Calculated properties

| Crystal | Space group | Case | Functional | Remark | Result |
|---|---|---|---|---|---|
| indium vanadate-I | - | Mn-for-In substitution (site 2 of 2), 1 in 4 | r2SCAN | - | cell length a 10.07 angstrom; lattice parameter b 9.311 angstrom; cell length c 7.079 angstrom; average distance from the dopant site to its 6 nearest neighbors 2.055 angstrom; relative variation of the volume per atom -3.372 % |
| Fe5Si | P-3m1 | (11-20) surface, 3.9 Å film | PBEsol | - | E_surf 2.7 J m-2 |
| rhombohedral MgLaAu4Zn2 | R-3m, #166 | Li-for-Mg substitution, 1 in 4 | AM05 | - | N(E) within ~0.4 eV of E_F 0.422 states/eV per atom |
| monoclinic ScAu5(010) surface | C2/m, #12 | 8.1 Å film | HSE06 | doubtful: it includes the strain energy of another functional's geometry | E_surf 1.2 J m-2 |